{"compound": "isolated slab with 6 metal-atom layers built from bulk ferroelectric Pca21 ZrO₂ in the (010) orientation", "system": "clean 2×1 slab, polar direction c, 1 V_O and 1 substitutional Sr on Zr sites per 54 Å² cell, dopants in cation layer 2 (surface = 1)", "method": "r2SCAN on r2SCAN+rVV10 geometries", "remark": "not checked against measurements", "dopant formation energy with rock-salt SrO as source and monoclinic ZrO₂ as sink [eV per Sr]": -0.060, "change in the vacuum level difference across the slab relative to the undoped slab (surface closer to the dopants minus surface farther away) [eV]": -0.81}
{"compound": "free-standing Hf₀.₅Zr₀.₅O₂ slab (parent phase: tetragonal P42/nmc, orientation: (101), cation layers: 6)", "system": "indexed on a 3.6 × 3.6 × 5.2 Å cell, Hf and Zr in alternate planes, with 2 H2O taken up on each face, doped with 1 Sr for Hf and 1 O vacancy per 45 Å² cell, dopants in the middle layers", "method": "one-shot HSE06 on r2SCAN+rVV10 orbitals and geometries", "remark": "not checked against measurements", "dopant formation energy with rock-salt SrO as source and monoclinic HfO₂ as sink [eV per Sr]": -0.141}
{"compound": "a free-standing (100) film of 7 cation layers cut from rock salt (Fm-3m) MgO", "system": "3×3 cell, bare, doped with 1 Sr for Mg per 79 Å² cell, dopants in the second cation layer", "method": "LDA on r2SCAN+rVV10 geometries", "remark": "not checked against measurements", "solution energy (taking up rock-salt SrO and giving off rock-salt MgO) [eV per Sr]": 2.325, "change in the vacuum level difference across the slab relative to the undoped slab (surface closer to the dopants minus surface farther away) [eV]": 0.04}